Calculated properties

MgHfZrCu [#99] was studied in r²SCAN, where its N(EF) equals 0.37 per eV per atom. AlTiN2 [P4/mmm] was studied in r²SCAN, where its zz component of the Al electric-field-gradient tensor in its principal axis system equals 0.50 ×10²¹ V/m², its quadrupole asymmetry parameter for aluminum equals 0.00, its magnitude of CQ(Al) equals 1.78 MHz, its highest ν_NQR(Al) equals 0.533 MHz, its zz component of the Ti electric-field-gradient tensor in its principal axis system equals 2.14 ×10²¹ V/m² and its quadrupole asymmetry parameter for titanium equals 0.00. Within r²SCAN, FeCu3Zn4 [P4/mmm] is found to have a ħω_p of 6.35 eV, an rms electron group velocity at EF of 7.85 ×10⁵ m/s, a resistivity–mean free path product (ρλ) of 10.2 ×10⁻¹⁶ Ω m², a minimum plasma frequency of 5.50 eV, a largest principal value of ωp of 6.73 eV and a resistivity–mean free path product along the best axis of 9.09 ×10⁻¹⁶ Ω m². HfCuGeAs [#129] was studied in r²SCAN, where its average interband ε₂ between 800 and 2500 nm equals 30. Ba6SbI3Br2 [#12] was studied in r2SCAN+rVV10, where its product of resistivity and electron mean free path along the least favourable axis equals 28.6 ×10⁻¹⁶ Ω m². Pa(BH4)3 [#226] was studied in r²SCAN, where its magnitude of the Pa spin magnetic moment with spin-orbit coupling equals 1.33 μ_B and its total ms (with SOC) equals 1.93 μB per formula unit. BiIn3Te2 [#139] was studied in r2SCAN+rVV10, where its CIE L* equals 80, its a* (CIELAB colour) equals 4, its CIE b* equals -3 and its chroma C* equals 5. Rb5US6 [#12] was studied in HSE06, where its calculated minimum direct band gap equals 0.29 eV.